We ran DFT-PBEsol on intermetallic MnRu₃Al₂ [#123] (using the MnCo₃Al₂ cell parameters) and found that its density of states within about 0.2 eV of the Fermi level is 0.584 states/eV per atom, its spin polarisation near the Fermi level is 35.53 %, its largest spin moment on one atom is 1.986 μB, its magnetocrystalline anisotropy (positive for an easy axis) is -0.012 meV/atom, its magnetocrystalline anisotropy per volume (positive for an easy axis) is -0.171 MJ/m³ and its orbital moment of the most magnetic element is 0.024 μB.